With DFT-PBEsol, we obtain for P_S (site 4 of 4) in Zn2SSe [P3m1] (with 8.33% phosphorus) a calculated widest gap near the Fermi level of 1.346 eV and a calculated gap between filled and empty levels of 0.000 eV.
Calculations on a (100)-oriented surface of Ni2GeSi [P2_1] (13.8 Å thick film) with DFT (LDA) yield a calculated band gap of 0.00 eV.
With SevenNet-l3i5 (machine-learned potential), we obtain for In3Ga2P2As3 [R3m] an elastic constant C44 of 25.15 GPa, a Poisson's ratio (Hill average) of 0.282 and a Vickers hardness (empirical estimate) of 4.359 GPa.
With DFT-PBE, we obtain for Ag substituting for In in LuAu2In [Fm-3m] (1 in 8) a density of states within about 0.4 eV of the Fermi level of 0.400 states/eV per atom.
With DFT (LDA), we obtain for a (11-20)-oriented surface of BaCa2Sb2 [P-3m1] (7.6 Å thick film) a surface energy of 0.71 J/m2.
With optB88-vdW, we obtain for a sheet of orthorhombic Sb2Se3 [Pnma] (2 layers) a hole mass (harmonic mean over directions) of 1.075 m_e.
With MACE-MPA-0+D3(BJ) (machine-learned potential), we obtain for PbCdSSe [R3m] a bulk modulus of 62 GPa.
Calculations on N_O (next to 2 Mg) in Mg2CdZnS2O2 [Pm] (with 25% nitrogen) with DFT-r2SCAN (remark: doubtful) yield a largest spin moment on one atom of 0.534 μB.
Calculations on Ba4Zr3TiO12 [Im-3m] with HSEsol (remark: doubtful: it includes the strain energy of another functional's geometry) yield an energy of mixing from BaTiO3 and BaZrO3 in the Pm-3m structure of 7.784 meV/atom.
With DFT-r2SCAN, we obtain for Vac_Se⁰ (site 2 of 2) in Hg6SSe2Te3 [P3m1] (36-atom supercell, referenced to the pure elements) a formation energy of 1.28 eV.
With DFT-PBEsol, we obtain for Cl_N (next to 3 Mo and 3 W) in TaWMoN3 [P3m1] (1 in every 12 substituted) a lattice constant a of 2.912 Å, a lattice constant c of 8.784 Å, a mean distance from the doped site to its 6 nearest neighbours of 2.412 Å and a change in volume per atom of 5.031 %.
With GW (G0W0@PBE), we obtain for YScTa2O8 [P2] a calculated band gap of 5.91 eV.
With PET-OMat-S (machine-learned potential), we obtain for YInAl10N12 [P-1] a shear modulus (Hill average) of 152.4 GPa, a Young's modulus (Hill average) of 371.9 GPa, a highest zone-centre vibration of the computed cell of 770.0 cm⁻¹, an energy of mixing from YAl5N6 and InAl5N6 in the C2/m structure of -6.102 meV/atom, a Poisson's ratio (Hill average) of 0.220 and a longitudinal speed of sound in a polycrystal of 9.493 km/s.
Calculations on a (10-10)-oriented surface of NiAs-type BiNi (7.1 Å thick film) with DFT-PBEsol yield a work function of 4.34 eV.
With B3LYP, we obtain for Si12CN15 [P-6] a calculated widest gap near the Fermi level of 2.669 eV, a calculated gap between filled and empty levels of 2.164 eV and a largest spin moment on one atom of 0.391 μB.
With PW91, we obtain for InGaNAs [R3m] a density of states within about 0.2 eV of the Fermi level of 0.095 states/eV per atom.
Calculations on an ultrathin sheet of Ge3Si3P4As2 with DFT-r2SCAN (remark: doubtful) yield an electron affinity of 3.86 eV.
With DFT-PBE, we obtain for the (110) surface of zinc-blende SnC [F-43m] (7.2 Å film, hydrogen-capped) an electron affinity of 2.56 eV.
With DFT-r2SCAN, we obtain for an ultrathin sheet of indium(I) iodide [Cmcm] (2 monolayers) an electron affinity of 2.95 eV.
Calculations on AlBN2 [Pmc2_1] with DFT-PBEsol yield a mean electron effective mass of 0.69 m_e.
With DFT-PBEsol, we obtain for CoNi3Al4 [Im-3m] a density of states within about 0.4 eV of the Fermi level of 0.528 states/eV per atom, a spin polarisation near the Fermi level of -9.89 % and a largest spin moment on one atom of 0.520 μB.
With MACE-MPA-0+D3(BJ) (machine-learned potential), we obtain for Vac_Hf⁰ in HfZr3O8 [P-4m2] (48-atom supercell, referenced to the pure elements) a formation energy of 16.07 eV.
Calculations on a neutral C interstitial in Ba3Au2 [R-3] (30-atom cell) with DFT-PBEsol yield a density of states within about 0.4 eV of the Fermi level of 0.793 states/eV per atom.
Calculations on a (001)-oriented surface of manganese [P4_132] (5.9 Å thick film) with DFT (LDA) (remark: doubtful) yield a density of states within about 0.2 eV of the Fermi level of 1.543 states/eV per atom.
Calculations on an ultrathin sheet of CdPSe3 [R-3] (2 monolayers) with PBE0@PBE yield a calculated band gap of 2.82 eV. As measured, bulk CdPSe3 (rhombohedral, R-3) has a band gap of 2.28 eV.
Calculations on an ultrathin sheet of SnPt2S2TeSe3 with LAK yield an energy of mixing from SnPt2S2Se4 and SnPt2S2Te4 as such sheets of 5.884 meV/atom.
Calculations on Se_Mo⁰ in WMoS2Se2 [P3m1] (biaxially strained by -1.5% in the (0001) plane, supercell of 24 atoms, pure-element chemical potentials) with DFT (LDA) (remark: doubtful: it includes the strain energy of another functional's geometry) yield a formation energy of 5.93 eV.
Calculations on a (10-10)-oriented surface of NiAuSn2 [P-3m1] (10.8 Å thick film) with rSCAN yield a density of states within about 0.2 eV of the Fermi level of 0.573 states/eV per atom.
With DFT-PBEsol, we obtain for C15 ZrV2 [Fd-3m] a density of states within about 0.4 eV of the Fermi level of 1.805 states/eV per atom.
Calculations on a (100)-oriented surface of MoGeSi [I4mm] (6.5 Å thick film) with DFT-PBEsol yield a surface energy of 2.58 J/m2.
With DFT-r2SCAN, we obtain for Vac_N⁰ (next to 2 Mo and 4 Nb) in NbMoN2 [Pmm2] (32-atom supercell, referenced to the pure elements) a formation energy of 2.75 eV.
With DFT-r2SCAN, we obtain for a neutral Si vacancy in stishovite (SiO2) [P42/mnm] (24-atom cell, Si-rich) a formation energy of 14.99 eV.